Simulation summary

[r2SCAN, of the electrons alone, at long wavelengths] cubic As4Sr3Zn3 (I-43d, No. 220): optical birefringence = 0.000, real part of the refractive index = 3.860
[r2SCAN, of the electrons alone, at long wavelengths] cubic As4Pd4Zr3 (P-43m, No. 215): optical birefringence = 0.000, real part of the refractive index = 4.240
[HSE06, of the electrons alone, at long wavelengths] LiAuTe (Cmcm): optical birefringence = 0.758, real part of the refractive index = 2.460
[r2SCAN, of the electrons alone, at long wavelengths] cubic In2S3 (Ia-3, No. 206): optical birefringence = 0.000, real part of the refractive index = 2.685 [experimental value: In2S3 (γ, P-3m1): refractive index = 3.06 (300 K, As-doped)]
[r2SCAN, of the electrons alone, at long wavelengths] monoclinic ordered As2Te1.5S1.5 (P21, No. 4): optical birefringence = 0.813, real part of the refractive index = 3.266
[r2SCAN, of the electrons alone] monoclinic Al2GaRbTe5 (Cm, No. 8): optical birefringence = 0.147, real part of the refractive index = 2.552
[r2SCAN, of the electrons alone, at long wavelengths] trigonal HfSSe (P3m1, No. 156): optical birefringence = 0.928, real part of the refractive index = 2.938
[r2SCAN, of the electrons alone] tetragonal BaCs4I6 (I4/mmm, No. 139): optical birefringence = 0.002, real part of the refractive index = 1.830